SnTaZr (space group P4/nmm) by r2SCAN → average Bader charge of Zr 1.28 e, average Bader charge of Ta 0.26 e, average Bader charge of Sn -1.54 e
Ba3Sn13 (space group Amm2) by r2SCAN → average Bader charge of Ba 1.23 e, average Bader charge of Sn -0.28 e